Ti3Pd4 (I4/mmm), (101) surface, 9.6 Å film by PBEsol => E_vac − E_F 4.21 eV
VPt3S4Se4, Fe_Pt (next to 3 S and 3 Se) in a sheet, 1 out of 9 by r2SCAN (remark: doubtful) => E_vac − E_F 5.50 eV
Sc4Au3Ge (R-3m, #166), (10-10) face, thickness t = 4.1 Å by r²SCAN+SOC => E_vac − E_F 3.42 eV
MnCoCdSi (P4mm), (110) surface, 3.9 Å film by LDA => E_vac − E_F 4.83 eV
GdPt2In, (10-10) film, slab thickness of about 8 Å by HSE06 => E_vac − E_F 3.81 eV
BaCuSi (P-6m2, #187), (11-20) face, thickness t = 10.3 Å by AM05 => E_vac − E_F 2.29 eV
Ir2Rh (P4/mmm), (101) surface, 10.5 Å film by rev-vdW-DF2 => E_vac − E_F 5.19 eV
Au3CuGa2 (Pmmn, #59), (010) face, thickness t = 10.7 Å by GAM (remark: doubtful) => E_vac − E_F 4.26 eV
PdNiCuIn2 (P3m1), (11-20) surface, 4.3 Å film by PBEsol => E_vac − E_F 4.44 eV
HfZrSn (P4/nmm, #129), (100) face, thickness t = 10.2 Å by r²SCAN+rVV10 => E_vac − E_F 4.04 eV
BaMg2Si2 (I4/mmm, #139), (100) face, thickness t = 13.8 Å by HSE06 => E_vac − E_F 3.15 eV
V4NiGa (Cmmm, #65), (100) face, thickness t = 5.9 Å by r²SCAN+rVV10 => E_vac − E_F 4.62 eV